Computed values

Within PBEsol + defect scattering theory, the O interstitial neighboring an Al vacancy defect in platinum dialuminide (No. 225) (remark: not checked against measurements; a host atom left its site as it relaxed; spin-orbit coupling would change it; only metastable, as the same atoms are lower as a pair; another form has nearly the same energy) is found to have a residual resistivity per atomic percent in the dilute limit of 13.6 μΩ cm per at.%.
The C interstitial neighboring a Zr vacancy defect in ZrAl (No. 63) (in a hole beside the vacant site) was studied in RPBE + defect scattering theory (remark: not checked against measurements), where its direction-averaged residual resistivity per atomic percent in the dilute limit equals 51.0 μΩ cm per at.%.
The N interstitial neighboring a Mo vacancy defect in Al₅Mo (No. 167) was studied in LAK + defect scattering theory (remark: not checked against measurements; probably only metastable against splitting into two defects), where its direction-averaged residual resistivity per atomic percent in the dilute limit equals 86.1 μΩ cm per at.%.
Within RPBE + defect scattering theory, the C interstitial neighboring an Y vacancy defect in yttrium monosilicide (No. 63) (in a hole beside the vacant site) (remark: not checked against measurements; probably only metastable against splitting into two defects) is found to have a direction-averaged residual resistivity per atomic percent in the dilute limit of 93.9 μΩ cm per at.%.